* NaAlS2 [R-3m]: r²SCAN magnetization M 0.00 μB per atom
* La2BiInO7 [P4122]: HSEsol magnetization M 0.00 μB per atom
* AgInS2 [Pna21]: r2SCAN+rVV10 magnetization M 0.00 μB per atom
* InGa₃Sb₁₇ [P3m1, #156]: r2SCAN+rVV10 magnetization M 0.00 μB per atom
* Na2AuAs [Cmcm]: r2SCAN+rVV10 magnetization M 0.00 μB per atom
* Hf₂VCrC₃ [Cm, #8]: r²SCAN magnetization M 0.00 μB per atom
* Sr₁₆Ca₇AlTaW₇O₄₈ [P1, #1]: r2SCANh magnetization M 0.00 μB per atom
* MnTi₂O₆ [I4₁/amd, #141]: r²SCAN (remark: the magnetic order is undecided) magnetization M 0.00 μB per atom